formula, symmetry, method, remark, formation enthalpy [eV atom⁻¹]
ordered Ga₀.₂Al₀.₈As, "Imm2, orthorhombic", PBE, doubtful: it includes the strain energy of another functional's geometry, -0.45